DFT results

crystal; case; functional; remark; Si 2p binding energy shift relative to the average inside the Si layer [eV]; Si 2p XPS shift (initial-state part, referenced to the average peak position inside the Si) [eV]; Si 2p final-state shift vs. the mean BE inside the Si layer [eV]
SiO2 layer on the (111) surface of silicon; "Si atom (bonded to 4 O at 1.59 to 1.64 Å; 5.4 Å into the amorphous SiO2 from the interface) in a stack"; PBEsol ΔSCF on HSE06 geometries; "atoms' shifts narrowly missed their lab check; one small model of the interface; the frozen core made Si's shifts 12% too large in test molecules; includes this model's interface dipole"; 3.79; 1.47; 2.32